Simulation summary

- tetragonal YIn2AlN4 (P4/mmm): SCAN mh* (harmonic average over directions) 0.451 mₑ
- rhombohedral LaPdCuZn (R3m), biaxial ε∥ = -0.5%, (0001) plane: WC DOS near EF (about ±0.2 eV) 0.621 states/eV per atom, average Fermi velocity 4.872 10⁵ m/s